First-principles data

hydroxylated monoclinic ZrO2(001), with 7.5 bridging OH per nm², surface Zr atom (bonded to 6 O, and to Cl of the adsorbate; 1.1 Å below the adsorbate-free surface's top heavy atom) beside the adsorbed product of the step O-H* + HfCl4 → O-HfCl3* + HCl, coverage 0.93 per nm² | PBEsol ΔSCF on r2SCAN+rVV10 geometries (remark: its lab check passed, but had no case like this; the product may have lower forms; less sure for a transition metal in a compound) | zirconium 3d5/2 core-electron binding energy shift (ΔCEBE) from the same level in the substrate -0.05 eV